Task: estimate the r2SCAN+rVV10 on rescaled rev-vdW-DF2 geometries result for atomic oxygen occupying a subsurface interstice of aluminum/nickel-terminated NiAl(110) (the most weakly bound atom of an adsorbed layer of 5.7 O atoms/nm² (4 per cell), with the others left on the surface, most stable site 2.15 to 4.3 Å deep) (remark: the same calculation in rev-vdW-DF2 missed its lab check on pure metals; reference state: metastable, as a structure with another adatom moved lies lower).
Answer: energy relative to O on the surface 2.45 eV

Q: What does RPBE on rescaled rev-vdW-DF2 geometries give for interstitial O in the Cu(111) subsurface (the most weakly bound atom of an adsorbed layer of 5.9 O atoms/nm² (3 per cell), with the others left on the surface, most stable site up to 2.15 Å deep) (remark: the same calculation in rev-vdW-DF2 missed its lab check on pure metals; a host atom moved far off its site)?
A: The energy relative to O on the surface is 0.97 eV.

Q: What does rev-vdW-DF2 give for oxygen interstitial in the subsurface region of Mo3Si(110) (Si-terminated) (the most weakly bound atom of an adsorbed layer of 4.4 O atoms/nm² (3 per cell), with the others left on the surface, most stable site up to 2.15 Å deep) (remark: this method missed its lab check on pure metals; a host atom moved far off its site)?
A: The energy relative to O on the surface is 1.63 eV.

Q: What does rev-vdW-DF2 give for oxygen interstitial in the subsurface region of Al3Ta(110) (Al-terminated) (the most weakly bound atom of an adsorbed layer of 10.0 O atoms/nm² (7 per cell), with the others left on the surface, most stable site 2.15 to 5 Å deep) (remark: this method missed its lab check on pure metals; reference state: metastable, as a structure with one of the layer's atoms under the surface lies lower)?
A: The energy relative to O on the surface is 1.80 eV.

Task: estimate the rev-vdW-DF2 result for interstitial O in the Ir(111) subsurface (the most weakly bound atom of an adsorbed layer of 5.2 O atoms/nm² (3 per cell), with the others left on the surface, most stable site 2.15 to 4.3 Å deep) (remark: this method missed its lab check on pure metals).
Answer: energy relative to O on the surface 3.79 eV

Task: estimate the rev-vdW-DF2 result for atomic oxygen occupying a subsurface interstice of aluminum/iridium-terminated IrAl(110) (the most weakly bound atom of an adsorbed layer of 5.9 O atoms/nm² (3 per cell), with the others left on the surface, most stable site up to 2.15 Å deep) (remark: this method missed its lab check on pure metals; metastable, as a structure with another adatom moved lies lower).
Answer: energy relative to O on the surface 2.55 eV

Task: estimate the r2SCAN+rVV10 on rescaled rev-vdW-DF2 geometries result for interstitial O in the Rh(100) subsurface (the most weakly bound atom of an adsorbed layer of 10.4 O atoms/nm² (6 per cell), with the others left on the surface, most stable site up to 2.15 Å deep) (remark: the same calculation in rev-vdW-DF2 missed its lab check on pure metals; the layer reconstructs the surface, and other reconstructions may be lower).
Answer: energy relative to O on the surface 0.76 eV

Task: estimate the BEEF-vdW on rescaled rev-vdW-DF2 geometries result for subsurface interstitial O under the Ni-terminated δ-Ni2Si(100) surface (axes b < a < c, the most weakly bound atom of an adsorbed layer of 5.7 O atoms/nm² (3 per cell), with the others left on the surface, most stable site up to 2.15 Å deep) (remark: the same calculation in rev-vdW-DF2 missed its lab check on pure metals; reference state: metastable, as a structure with a displaced host atom lies lower).
Answer: energy relative to O on the surface 1.28 eV

Q: What does RPBE on rescaled rev-vdW-DF2 geometries give for interstitial O in the subsurface of Al-terminated θ-CuAl2(001) (the most weakly bound atom of an adsorbed layer of 5.5 O atoms/nm² (4 per cell), with the others left on the surface, most stable site 2.15 to 4.3 Å deep) (remark: the same calculation in rev-vdW-DF2 missed its lab check on pure metals)?
A: The energy relative to O on the surface is 1.20 eV.